ZrTi3N4 (zirconium titanium nitride) (Pm-3m), neutral Zr on the Ti site (ZrTi), 32-atom cell
functional: DFT-PBEsol
electronic density of states near the Fermi level (within about 0.4 eV): 0.386 states/eV per atom

Mo-Pb compound MoPb2 (P6_422), (0001) face, 12.6 Å film
functional: DFT-PBEsol
remark: doubtful: the cell's symmetry or starting geometry may have kept it from a lower structure
mean nearest-neighbour distance: 2.838 angstrom
film thickness measured between the outermost atomic centers: 10.50 angstrom
shortest interatomic contact: 2.712 angstrom

beta-PbO2 (P4_2/mnm), substitutional F on the O site (FO), 1 in 16
functional: SevenNet-l3i5+D3(BJ) (machine-learned potential)
ΔE_sub: -2.06 eV

Hf2TiS6 (hafnium titanium sulfide) (C2/m), isolated sheet, 2 layers
functional: DFT (LDA)
E_vac − E_CBM: 5.85 eV

VGe2 (vanadium germanide) (P6_222), (0001) face, 4.4 Å film
functional: DFT (LDA)
E_vac − EF: 4.57 eV

(0001)-oriented D019 Co3W surface (P6_3/mmc), 4.1 Å film
functional: AM05
calculated VBM–CBM gap: 0.00 eV

shandite-type Ni3Sn2S2 (R-3m)
functional: DFT (LDA)
remark: doubtful
electronic density of states near the Fermi level (within about 0.4 eV): 0.475 states/eV per atom

Ba2MnO3 (C2/c)
functional: PET-OMat-S (machine-learned potential)
remark: not the ground state
lowest ω_opt(Γ) (< 0 if imaginary): 49.51 cm⁻¹

AuCu2I3 (P3m1), neutral I vacancy (site 3 of 6), 36-atom cell, from the pure elements
functional: DFT (LDA)
remark: doubtful: it includes the strain energy of another functional's geometry
E_f: 3.57 eV

Ni-Cu-Al compound NiCu2Al (F-43m), (1 1 0) face, 8.1 Å film
functional: DFT-r2SCAN
surface energy γ: 1.76 J/m²

BiSbSTe2 (R3m), isolated sheet, 1 layer
functional: PET-MAD-S 1.6+D3(BJ) (machine-learned potential)
cleavage energy: 0.39 J/m²

SbNbS4 (P-6m2), substitutional Hf on the Nb site (HfNb), 1 in 4
functional: MACE-MPA-0 (machine-learned potential)
remark: doubtful: it includes the strain energy of another functional's geometry
ΔE_sub: -1.36 eV

LuSc2N3 (lutetium scandium nitride) (Immm), (0 1 0) face, 9.2 Å film
functional: LAK
ionisation energy: 3.63 eV

MoWSe3Te (P3m1), neutral Te on the W site (TeW), 24-atom cell, from the pure elements
functional: PBE+D3(BJ)
E_f: 4.71 eV

B2AsSb (P-4m2)
functional: DFT-PBE
a-axis lattice constant: 3.568 angstrom
c: 5.070 angstrom

NaLaNi2O4 (sodium lanthanum nickel oxide) (Amm2), (0 1 0) face, 3.6 Å film
functional: DFT-PBE
E_vac − EF: 2.57 eV

In2GaAl2As5 (R3m)
functional: DFT-PBEsol
ΔEf: -0.29 eV atom⁻¹

Ni2Pt2GeSi3 (Pm), neutral vacancy on the Si sublattice (VSi) (next to 4 Ni and 1 Pt), 32-atom cell
functional: DFT-PBEsol
electronic density of states near the Fermi level (within about 0.4 eV): 0.267 states/eV per atom

GeBi2Sb2Te7 (P3m1)
functional: rev-vdW-DF2
a-axis lattice constant: 4.350 angstrom
c: 23.66 angstrom

FeSiAs (F-43m), neutral vacancy on the Si sublattice (VSi), 24-atom cell
functional: AM05
electronic density of states near the Fermi level (within about 0.4 eV): 0.773 states/eV per atom

(1 1 0)-oriented cubic CdTe surface (F-43m), 4.6 Å film
functional: revPBE
calculated VBM–CBM gap: 2.32 eV
expt.: bulk CdTe (F-43m): band gap = 1.56 eV (bulk)

IrCu6Al (P4/mmm), Ni substituting for Ir, 1 in 4
functional: MACE-MPA-0 (machine-learned potential)
ΔE_sub: -0.32 eV

PdPtTe2 (palladium platinum telluride) (P-3m1)
functional: DFT-PBE
electronic density of states near the Fermi level (within about 0.2 eV): 0.511 states/eV per atom

corundum-type In2O3 (R-3c), (0001) surface, 9.8 Å film
functional: DFT-PBEsol
calculated minimum vertical band gap: 1.455 eV
expt.: bulk In2O3 (Ia-3): band gap = 2.61 eV